DFT results

Calculations on In2Se3 [P-3m1, No. 164] with r2SCAN + SOC (remark: The undoped crystal's own electrons and holes change the coefficient by 10 μV/K or more up to 10¹⁸ per cm³ at 300 K, up to 10²⁰ at 600 K and up to 10²⁰ at 900 K, and the second set's often at heavier doping and lower temperature too. Those values, of which some even have their sign reversed, hang on the gap, and on giving electrons and holes the same relaxation time. r2SCAN usually makes a gap too narrow. HSE06 gives these bands a gap of 0.60 eV) yield a number density of carriers of each sign without doping at room temperature of 1.8e+17 cm^-3, a number density of carriers of each sign without doping at 600 K of 8.6e+18 cm^-3 and a number density of carriers of each sign without doping at 900 K of 3.9e+19 cm^-3.